Calculated properties

gaseous TiClI, name: chloroiodotitanium | binary-encounter-Bethe (BEB) theory on Hartree-Fock orbitals with an ωB97M-V threshold (remark: not checked against measurements; Hartree-Fock's electronic state may differ from DFT's; may be too high, from the shift of the highest orbital) | total electron-impact ionization cross section at 10 eV: 1.22 Å² | total electron-impact ionization cross section at 12 eV: 2.68 Å² | total electron-impact ionization cross section at 15 eV: 5.22 Å² | total electron-impact ionization cross section at 20 eV: 8.52 Å² | total electron-impact ionization cross section at 30 eV: 11.9 Å² | total electron-impact ionization cross section at 50 eV: 13.7 Å²
Ti(NMe2)4 adsorbed on bare MgO(100), coverage 0.71 per nm², intact | RPBE-D3//r2SCAN+rVV10 (remark: not checked against measurements) | E$_{ads}$ (negative for stable adsorption): -1.55 eV
OH-terminated α-quartz SiO$_2$(0001) (9.7 geminal OH per nm²) after uptake of 1.4 HF per nm², cell area 1.44 nm² | r2SCAN+rVV10 | average Bader charge on added F atoms coordinated to 1 Si: -0.87 e | mean F-Si bond length for added F bonded to 1 Si: 1.582 Å
gas-phase ion-pair formation e⁻ + Rh(EtCp)(cod) → Rh(cod)⁺ + EtCp⁻ + e⁻, cod: 1,5-cyclooctadiene | B2GP-PLYP-D3(BJ)//ωB97X-D3(BJ) (remark: not checked against measurements) | thermochemical threshold at 0 K: 8.57 eV
bixbyite In2O3 [Ia-3], interstitial Cu, with the pure elements as reservoirs | r2SCAN with HSE06 band edges (remark: a lower state may be missing; not checked against measurements) | E$_{form}$ (E$_F$ at midgap): 1.02 eV | equilibrium charge state for a mid-gap Fermi level: 2 e
C on O's site in free-standing monolayer SnO | HSE06 (remark: such sites, shapes and spins missed their lab check) | net magnetic moment from spin at q = +2: 0.0 μ_B | nearest-neighbour C–O distance in charge state +2: 1.25 Å | net atomic charge of C from Bader analysis, charge state +2: 0.20 e | net magnetic moment from spin at q = +1: 1 μ_B | nearest-neighbour C–O distance in charge state +1: 1.34 Å | net atomic charge of C from Bader analysis, charge state +1: -0.28 e
gas-phase reaction SnMe(OMe)3 → Sn(OMe)3 + Me | a collision-limit estimate on ωB97M(2)//PBE0-D3(BJ) (remark: not checked against measurements) | upper limit of log10 k∞ (k∞ in s⁻¹) at 200 °C: -13.5 | upper limit of log10 k∞ (k∞ in s⁻¹) at 300 °C: -7.9 | upper limit of log10 k∞ (k∞ in s⁻¹) at 400 °C: -4.0
one iridium atom on free-standing monolayer 1H-MoSe$_2$ with a vacancy of one molybdenum and three of its selenium neighbours (cut from the upper face) | HSE06+rVV10 on r2SCAN+rVV10 geometries (remark: the same calculation in r2SCAN+rVV10 missed its lab check; the top is a crossing of two electronic states) | saddle-point energy for permeation relative to the free atom: -7.33 eV | energy change from an adatom on the pristine sheet to the transition state for crossing the sheet: -4.53 eV